Simulation summary

r²SCAN run on Ag, (111) film, about 12 Å thick, with Au for the outermost Ag finished: density of states within about 0.2 eV of the Fermi energy = 0.280 states/eV per atom
LDA run on PdPtS₂ [I4₁22, tetragonal] (remark: doubtful: it includes the strain energy of another functional's geometry) finished: formation energy from the elements = -0.50 eV/atom